First-principles data

According to RPBE//r²SCAN+rVV10, the reaction Mg-O-H* + ZnEt2 → Mg-O-ZnEt* + C2H6 (next cycle's ligand exchange; following O-H* + MgCp2 → O-Mg(C5H5)* + CpH and then O-Mg(C5H5)* + H2O → O-Mg(OH)* + CpH; the grafted Mg is bonded to two O and one OH of the surface) on α-cristobalite SiO2(101) with 4.9 single silanols per nm² (1.63 nm² cell) (remark: not checked against measurements; includes a rearrangement of the surface; other bonds change too; the starting surface has a lower form) has an adsorption energy before reaction (negative if bound) of 0.03 eV.
At the r²SCAN+rVV10 level, the reaction S-H* + Ti(NMe2)4 → S-Ti(NMe2)3* + HNMe2 (first ligand exchange) on Ge(100)-(2×1):SH,H with one SH and one H per dimer and the SH groups aligned along one side of the row (1.28 nm² slab cell) (remark: not checked against measurements) shows an adsorption energy before reaction (negative if bound) of -0.76 eV, a reaction energy (from the separated reactants to the separated products) of -0.87 eV, a reaction energy (from the separated reactants to the separated products, at the best site found) of -1.14 eV, a reaction energy (from the separated reactants to the adsorbed products, before desorption) of -1.42 eV and a desorption energy of the gaseous product of 0.55 eV.
At the RPBE//r²SCAN+rVV10 level, the reaction Si-H* + Sn(iPr)(NMe2)3 → Si-Sn(iPr)(NMe2)2* + HNMe2 (ligand exchange on a hydrogen-ended surface) on Si(100)-(2×1), with one H on each dimer atom (1.18 nm² cell) (remark: not checked against measurements) shows an adsorption energy before reaction (negative if bound) of 0.53 eV, a reaction energy (from the separated reactants to the separated products) of -0.11 eV, a reaction energy (from the separated reactants to the separated products, at the best site found) of -0.22 eV and a reaction energy (from the separated reactants to the adsorbed products, before desorption) of 1.16 eV.
According to RPBE//r²SCAN+rVV10, the etch step (*N)2(*NH)SiF + HF(g) → (*N)2SiF2···*NH2 (HF adding across the Si-N back bond (to *NH)) on β-Si$_{3}$N$_{4}$(0001) surface with 6.0 OH groups and 6.0 NH groups per nm² (periodic slab with a lateral area of 1.50 nm²) (remark: not checked against measurements; the surface is metastable, as it has a lower form) has an adsorption energy before reaction (negative if bound) of -0.30 eV.